{"formula": "non-crystalline SiO2 with 4.1 surface OH groups per square nanometer", "case": "reaction O-H* + AlMe3 → O-AlMe2* + CH4 (AlMe3 = trimethylaluminium) at a full inhibitor layer of (dimethylamino)trimethylsilane (bound by SiMe3(NMe2) + H* → SiC3H9* + C2H7N; 2.8 per nm²), less one molecule per cell,, A = 1.45 nm² per cell", "xc": "rev-vdW-DF2//r2SCAN+rVV10", "remark": "not checked against measurements; one patch of a glass that a learned potential made; the slab has a lower form", "transition-state energy (relative to the separated reactants) [eV]": -0.11, "activation barrier (from the adsorbed state) [eV]": 0.67, "shift of the transition-state energy by the inhibitor (inhibited less uninhibited surface, each at its best site) [eV]": 0.68, "reaction energy (from the separated reactants to the adsorbed products) [eV]": -2.40, "reaction energy (from the separated reactants to the separated products) [eV]": -2.21}
{"formula": "2H-WSe2 (space group P63/mmc) doped with 2.0×10²¹ cm⁻³ tantalum occupying 12.5% of the tungsten sites", "case": "layered bulk, periodic dopants (q = 0), undoped r2SCAN+rVV10 cell, w/o SOC", "xc": "TASK on r2SCAN+rVV10 geometries", "remark": "not checked against measurements", "shift on doping of the lowest level into which the conduction band edge splits (minority spin) [eV]": 0.080, "spectral weight of the lowest level into which the conduction band edge splits (minority spin) [%]": 77, "shift on doping of the second-lowest level into which the conduction band edge splits (minority spin) [eV]": 0.185, "spectral weight of the second-lowest level into which the conduction band edge splits (minority spin) [%]": 15}
{"formula": "interfacial O vacancy in the SiO2/Si(001) model 2", "case": "1.4 Å into the Si from interface 1, total charge 0, reaction: Si-Si + NH3 → Si-NH2 + H-Si", "xc": "r²SCAN", "remark": "one path at one site in one model; the bonds that change differ from those named; may include a change elsewhere in the stack; only H's modes are counted, with one too many at the saddle; not checked against measurements", "zero-point correction to the forward barrier (with hydrogen) [eV]": -0.195, "zero-point correction to the forward barrier (with deuterium) [eV]": -0.138, "zero-point correction to the reverse barrier (with hydrogen) [eV]": -0.053, "zero-point correction to the reverse barrier (with deuterium) [eV]": -0.038, "zero-point correction to the reaction energy (with hydrogen) [eV]": -0.141, "zero-point correction to the reaction energy (with deuterium) [eV]": -0.100}
{"formula": "gaseous Ga(OAc)2", "case": "name: bis(acetato)gallium", "xc": "PBE0-D3(BJ)//ωB97X-D3(BJ)", "remark": "not checked against measurements", "vertical ionization energy [eV]": 8.03, "adiabatic ionization energy [eV]": 6.43, "vertical electron affinity [eV]": 1.17, "adiabatic electron affinity (the anion is rearranged) [eV]": 2.25, "anion vertical detachment energy (the anion is rearranged) [eV]": 3.67}
{"formula": "sellaite (magnesium fluoride)", "case": "arsenic substitutional on fluorine", "xc": "HSE", "remark": "the host's gap may be too narrow", "transition level above valence band (+3/+2) [eV]": 3.34, "transition level below conduction band (+3/+2) [eV]": 6.13, "transition level above valence band (+2/+1) [eV]": 4.81, "transition level below conduction band (+2/+1) [eV]": 4.65, "transition level above valence band (+1/0) [eV]": 5.41, "transition level below conduction band (+1/0) [eV]": 4.06}
{"formula": "gas-phase reaction HfEt4 + NH3 → HfEt3(NH2) + C2H6", "xc": "ωB97M(2)//PBE0-D3(BJ)", "remark": "not checked against measurements; the barrier from the reactants' complex may be much higher", "activation enthalpy at 298 K (one step, from separated reactants) [kJ/mol]": 22.1}
{"formula": "splitting of Ir(CH2CHCH2)(CO)2* into co-products Ir(CH2CHCH2)(CO)* and CO* on the (111) face of iridium", "xc": "rev-vdW-DF2", "remark": "this method puts whole depositions too far uphill", "reaction energy (each species adsorbed separately) [eV]": -0.30}
{"formula": "initially bare Pt(111), after adsorbing 3.7 O per nm²", "case": "0.80 nm² cell", "xc": "RPBE//r2SCAN+rVV10", "remark": "r2SCAN+rVV10 missed its lab check on level shifts; r2SCAN+rVV10's magnetism here may be an artefact", "work function [eV]": 5.62, "change in work function from the unmodified surface [eV]": 0.12}
{"formula": "HF-assisted hydrolysis of the Si–O bond in Si(OSiH3)2(CH3)-OSiH3 (a low-k organosilicate cluster model) in aqueous solution", "case": "extra explicit H2O: 3, etchant: 1 mol/L, pathway: direct, no adduct", "xc": "ωB97M-V/C-PCM//B3LYP-D4", "remark": "this method missed its lab check", "Gibbs energy of the reactant complex relative to the separated reactants (25 °C) [kJ/mol]": 39.4, "Gibbs energy of the transition state relative to the separated reactants (Si-O forms, Si-O breaks and 5 H transfers, 25 °C) [kJ/mol]": 114.5, "Gibbs energy of the product complex relative to the separated reactants (25 °C) [kJ/mol]": 48.0}
{"formula": "the reaction NH2NH* → NH2N* + H* on W(110)", "xc": "harmonic transition-state theory on rev-vdW-DF2", "remark": "this method missed its lab check on barriers", "log10 of the forward rate constant in s⁻¹ (200 °C)": 3.9, "log10 of the forward rate constant in s⁻¹ (300 °C)": 5.6, "log10 of the forward rate constant in s⁻¹ (400 °C)": 6.8, "log10 of the backward rate constant in s⁻¹ (300 °C, per site at unit coverages)": -1.5}
{"formula": "gaseous CH3N(CH3)CHCHN(CH3)CH3", "case": "10 Pa in N2 carrier gas at 100 Pa", "xc": "unimolecular rate theory on ωB97M(2)//PBE0-D3(BJ)", "remark": "the same calculation in ωB97M-V missed its lab check on main-group rates; faster routes may be missing", "log10 of an upper bound on the total one-step unimolecular decomposition rate in s⁻¹ (100 °C)": -15.1, "log10 of an upper bound on the total one-step unimolecular decomposition rate in s⁻¹ (200 °C)": -7.7, "log10 of an upper bound on the total one-step unimolecular decomposition rate in s⁻¹ (300 °C)": -2.9, "log10 of an upper bound on the total one-step unimolecular decomposition rate in s⁻¹ (400 °C)": 0.5, "temperature at which an upper bound on the total one-step unimolecular decomposition rate reaches 0.01 s⁻¹ [°C]": 325}
{"formula": "wurtzite Al0.67Sc0.33N with 16.7% Lu on the cation sublattice", "case": "0 GPa, Al24Sc16Lu8N48 quasirandom supercell, single configuration", "xc": "HSE", "remark": "the same calculation in r2SCAN+rVV10 missed its lab check", "electromechanical coupling kt² [%]": 31.4}
{"formula": "gaseous SiH2(NHtBu)", "case": "name: (tert-butylamido)dihydridosilicon", "xc": "CCSD(T)//ωB97X-D3(BJ)", "remark": "not checked against measurements", "vertical ionization energy [eV]": 7.01, "adiabatic ionization energy [eV]": 6.18, "vertical electron affinity [eV]": 0.35, "adiabatic electron affinity [eV]": 1.13, "anion vertical detachment energy [eV]": 1.84}
{"formula": "GaF3(C2H4) → GaF3 + C2H4 (gas phase)", "xc": "PBE0-D3(BJ)//ωB97X-D3(BJ)", "remark": "not checked against measurements", "bond dissociation energy at 0 K [eV]": 0.72}
{"formula": "F_i defect in amorphous Ga-Zn oxide, cation ratio Ga:Zn = 2:1", "case": "fluoride site at q = -1, bond lengths F–Ga 1.92 Å and F–Zn 2.10 Å, EF at the CBM, referenced to ½F2", "xc": "r²SCAN", "remark": "a learned potential made the glass; not checked against measurements; one site in one model", "formation energy (charge -1) [eV]": -3.61}
{"formula": "a-In–Ga–Zn–O with cation ratio In:Ga:Zn = 4:1:1", "case": "In atom (bonded to 5 O and 1 H; to 5 O without the defect; 2.11 Å from the defect) at an O vacancy holding two H (charge +2; as one H on metal and a hydroxyl; the missing O was bonded to 3 In and 1 Zn; nearest metals Zn at 1.9 Å, In at 2.1 Å, In at 2.2 Å, In at 2.4 Å and In at 3.6 Å)", "xc": "HSE06 on r2SCAN geometries", "remark": "such values missed their lab check, which had only other elements; a learned potential made the glass", "quadrupole coupling C_Q of ¹¹⁵In [MHz]": 228}
{"formula": "gaseous BH(NEtMe)⁺", "case": "singlet, cation of: (ethylmethylamido)hydridoboron", "xc": "ωB97X-D3(BJ)", "zero-point energy [eV]": 3.359}
{"formula": "hexagonal lanthanum oxide", "case": "aluminum substitutional on lanthanum, charge -1, spin 1/2, about Cs symmetry, nucleus: La with 7 O at 2.32 to 2.73 Å, 3.86 Å from the atom with the most spin, mean of 2 alike", "xc": "HSE", "remark": "hardly checked against measurements for such a metal; the cell is far too small for this state; the orbital term is left out, and may be large; the isotropic part lacks core polarization", "principal ¹³⁹La hyperfine value (smallest in size) [MHz]": 20.0, "principal ¹³⁹La hyperfine value (middle in size) [MHz]": 20.9, "principal ¹³⁹La hyperfine value (largest in size) [MHz]": 21.2}
{"formula": "H3PO4-assisted hydrolysis of the Ge–Ge bond in the germanium cluster model Ge(GeH3)(OH)2-GeH3 in aqueous solution", "case": "extra explicit H2O: 3, etchant: 1 mol/L, pathway: direct, no adduct", "xc": "ωB97M-V/C-PCM//B3LYP-D4", "remark": "this method missed its lab check; the change with temperature is unreliable; ωB97M-V's barriers for Ge and SiGe are far above those from measured etch rates", "log10 of the Eyring rate per bond in s⁻¹ (80 °C, 1 mol/L of etchant)": -11.4, "log10 of the Eyring rate per bond in s⁻¹ (160 °C, 1 mol/L of etchant)": -8.9}
{"formula": "amorphous HfO2 with 6.7 F per nm²", "case": "reaction Hf* + 4 F* + 3 SiBr4(g) → Hf vacancy + HfFBr3(g) + 3 SiFBr3(g) at a top Hf atom (originally bonded to 5 F and 1 O), 1.19 nm² cell", "xc": "r2SCAN+rVV10", "remark": "this method missed its lab check on which materials etch; one patch of a glass that a learned potential made; the surface is metastable, as it has a lower form", "overall reaction energy per atom removed [eV]": 3.23}
{"formula": "gaseous SiFBr2I⁺", "case": "doublet, cation of: dibromofluoroiodosilane", "xc": "ωB97X-D3(BJ)", "Hirshfeld charge on the Si atom [e]": 0.41, "Hirshfeld charge on the F atom [e]": -0.13, "least positive Hirshfeld charge on one Br atom [e]": 0.11, "most positive Hirshfeld charge on one Br atom [e]": 0.17, "Hirshfeld charge on the I atom [e]": 0.45, "Hirshfeld spin population on the Si atom": 0.01}
{"formula": "the gas-phase dissociative electron attachment e⁻ + Ir(acac)(CO)2 → Ir(CO)2⁻ + acac", "case": "acac: acetylacetonato", "xc": "ωB97M-V//ωB97X-D3(BJ)", "remark": "not checked against measurements", "thermochemical threshold energy at 0 K [eV]": 2.74}
{"formula": "N on O's site in amorphous In-Ga oxide (In:Ga = 1:1)", "case": "at an O site originally bonded to Ga at 1.88 Å, Ga at 1.90 Å, In at 2.18 Å", "xc": "HSE", "remark": "a learned potential made the glass; not checked against measurements, and a related check on crystals missed; a single hole may be bound too weakly; one site in one model; may include the glass's own relaxation", "effective correlation energy U [eV]": -0.89}
{"formula": "amorphous InGaZnO4", "case": "O atom (bonded to 1 In, 1 Ga and 2 Zn; 3.04 Å from the defect) at interstitial H (charge -1; as a hydroxyl; nearest metals Ga at 2.3 Å, Ga at 2.5 Å, Zn at 2.8 Å, In at 2.9 Å and In at 3.0 Å)", "xc": "r²SCAN", "remark": "not checked against measurements; a learned potential made the glass; it may ionize in a larger cell; metals trap two of the electrons, and in HSE06 such forms are almost never as stable as charge +1; includes a lasting rearrangement of the glass; without the cell's charged background, about 0.2 eV higher per unit of positive charge; with the core hole its sign may differ", "initial-state O 1s binding-energy shift (relative to its element's mean in the defect-free film) [eV]": 0.51, "initial-state O 1s binding-energy shift (relative to the same atom without the defect) [eV]": 0.36}